Simulation summary

Calculations on an O atom (bonded to C, and to 2 Hf of the surface) of intact adsorbed HCOOH on am-HfO<sub>2</sub> with a surface F concentration of 6.7 at./nm² (adsorbate coverage of 0.84 per nm²) with HSE06 ΔSCF on r2SCAN+rVV10 geometries (remark: its lab check passed, but had no case like this; one small patch, and a learned potential made the glass; the surface is metastable, as it has a lower form; at best metastable, as a reacted form is lower; a bond of the surface opens) yield a core-level O 1s binding energy (from the vacuum level of the adsorbate-free surface, calibrated to one measured line) of 539.06 eV and a core-level O 1s binding-energy shift (relative to the substrate's own line) of 3.43 eV.